Computed values

V_O–H complex near the o-HfO2(100)/a-SiO2 interface, located 0.7 Å inside the orthorhombic HfO2 layer from interface 1 by TASK (remark: one site in one model; a metastable level in HSE06; the passivant doesn't stay bonded at the defect; the defect moves or rebonds away from this site; its depth differs with its charge; the same calculation in HSE06 missed its lab check) => Et − EV (+3/+2, o-HfO2) 5.77 eV